Simulation summary

reaction CCCCC* → CCC* + C2* on Al/Cu-terminated θ-CuAl2(101) / r2SCAN+rVV10//rev-vdW-DF2 (remark: not checked against measurements; the surface itself rearranges) / surface reaction energy ΔE, each adsorbate in its own cell: 0.28 eV